{"formula": "CaInF3", "sg": "R3m, No. 160", "xc": "HSE06", "calculated VBM–CBM gap [eV]": 3.95}
{"formula": "Y2Co2Cu", "sg": "Immm, No. 71", "xc": "r2SCAN", "magnetic moment per atom [μ_B/atom]": 0.00}
{"formula": "BaBi2", "sg": "P21/m, No. 11", "xc": "r²SCAN+rVV10", "EFG tensor eigenvalue Vzz for Ba [×10²¹ V/m²]": 3.61, "Ba-site field-gradient asymmetry parameter": 0.27, "Ba NQCC (absolute value) [MHz]": 20.6, "maximum barium nuclear quadrupole resonance (NQR) frequency [MHz]": 10.4}
{"formula": "MgCrVS4", "sg": "Imma, No. 74", "xc": "r2SCAN", "magnetic moment per atom [μ_B/atom]": 0.71}
{"formula": "Rb2MgGaSb2", "sg": "Ibam, No. 72", "xc": "r²SCAN+rVV10", "calculated band-gap energy (incl. SOC) [eV]": 0.00}
{"formula": "Hf3Ru2Pt", "sg": "P4/mmm, No. 123", "xc": "r2SCAN", "Hf 5d orbital occupancy per atom": 2.9, "Hf 5d-band center vs. EF (occupied states) [eV]": -3.25, "Ru 4d orbital occupancy per atom": 7.4, "Ru 4d-band center vs. EF (occupied states) [eV]": -2.94, "Pt 5d orbital occupancy per atom": 8.9, "Pt 5d-band center vs. EF (occupied states) [eV]": -4.30}
{"formula": "ScCoIrB2", "sg": "I-4m2", "xc": "r2SCAN", "V/N [Å^3/atom]": 11.2}
{"formula": "TiVMo4", "sg": "P4/mmm, No. 123", "xc": "r2SCAN", "interband contribution to ε2 at 3 eV": 21, "interband contribution to ε2 at 5 eV": 17}
{"formula": "Ni2CuB2", "sg": "P4/mbm, No. 127", "xc": "r2SCAN", "average interband contribution to Im(ε) in the 800–2500 nm range": 29}
{"formula": "ScHf4Ru5", "sg": "P4/mmm", "xc": "r2SCAN", "free-carrier plasma energy without interband screening [eV]": 4.55, "lowest principal unscreened plasma frequency [eV]": 4.18, "position of the lowest plasmon resonance [eV]": 12.64, "total solar absorptance of an opaque surface [%]": 48, "T_vis of a 10 nm film [%]": 24, "hyperbolic window width [eV]": 0.00}
{"formula": "Rb2NaInSb2", "sg": "Ibam, No. 72", "xc": "r²SCAN+rVV10", "m*_DOS (electrons) [m_e]": 1.9, "effective conduction band density of states (300 K) [cm⁻³]": 6.5e+19, "energy separation to the next conduction band [eV]": 0.13, "hole effective mass [m_e]": 0.92, "hole density-of-states effective mass [m_e]": 1.7, "effective valence band density of states (300 K) [cm⁻³]": 5.4e+19}
{"formula": "K2TlLaBr6", "sg": "R3", "xc": "r²SCAN+rVV10", "m*_DOS (electrons) [m_e]": 40, "effective conduction band density of states (300 K) [cm⁻³]": 6.2e+21, "energy separation to the next conduction band [eV]": 0.04, "hole effective mass [m_e]": 2.6, "hole density-of-states effective mass [m_e]": 3.0, "effective valence band density of states (300 K) [cm⁻³]": 1.3e+20}
{"formula": "Hf3Pt3Zn2", "sg": "P63/mcm, No. 193", "xc": "r2SCAN", "interband contribution to ε2 at 0.5 eV": 52, "interband contribution to ε2 at 0.75 eV": 35, "interband contribution to ε2 at 1 eV": 37, "interband contribution to ε2 at 1.25 eV": 34, "interband contribution to ε2 at 1.5 eV": 27, "interband contribution to ε2 at 2 eV": 22}
{"formula": "CaCrSiO5", "sg": "C2/c, No. 15", "xc": "HSE06", "calculated smallest direct band-gap energy Eg,dir [eV]": 1.98}
{"formula": "Fe(H2PO4)3", "sg": "R-3c, No. 167", "xc": "r²SCAN+U", "m*_DOS (electrons) [m_e]": 41, "effective conduction band density of states (300 K) [cm⁻³]": 6.5e+21, "splitting between the lowest CB and the next like-spin CB [eV]": 0.00, "hole effective mass [m_e]": 2.7, "hole density-of-states effective mass [m_e]": 8.1, "effective valence band density of states (300 K) [cm⁻³]": 5.8e+20}
{"formula": "Cr2MnGeN", "sg": "I4/mcm, No. 140", "xc": "r2SCAN", "avg. Bader vol. (Cr) [Å^3]": 10.5, "avg. Bader vol. (Mn) [Å^3]": 10.8, "avg. Bader vol. (Ge) [Å^3]": 18.5, "avg. Bader vol. (N) [Å^3]": 9.7}
{"formula": "MgGe2Te3", "sg": "Immm", "xc": "r²SCAN+rVV10", "stiffness coefficient c44 [GPa]": 25.1, "stiffness coefficient c55 [GPa]": 58.0, "stiffness coefficient c66 [GPa]": 26.7}
{"formula": "Y6Pd2Ga", "sg": "Immm", "xc": "r2SCAN", "hyperbolic window width [eV]": 0.00, "average interband contribution to Im(ε) in the 800–2500 nm range": 39}
{"formula": "CaMg8Rh4", "sg": "I4/mmm", "xc": "r2SCAN", "V/N [Å^3/atom]": 18.4}
{"formula": "Sr2MgNi4Ge3", "sg": "P-4m2, No. 115", "xc": "r2SCAN", "modulus of elasticity in shear [GPa]": 34.4, "E [GPa]": 91.2, "Poisson coefficient": 0.33, "density ρ [g/cm³]": 6.12, "bulk modulus of elasticity [GPa]": 88.2, "AU": 0.50}
{"formula": "ScV2Ga4", "sg": "I4/mmm, No. 139", "xc": "r2SCAN", "bulk elastic modulus [GPa]": 110}
{"formula": "BaSrSn3", "sg": "Cmcm, No. 63", "xc": "r2SCAN", "calculated band-gap energy (incl. SOC) [eV]": 0.00}
{"formula": "CsYTiS4", "sg": "P21/m", "xc": "HSE06", "calculated VBM–CBM gap [eV]": 3.09}
{"formula": "La3Ni2Ru2P4", "sg": "P-3m1, No. 164", "xc": "r2SCAN", "average interband contribution to Im(ε) in the 800–2500 nm range": 22}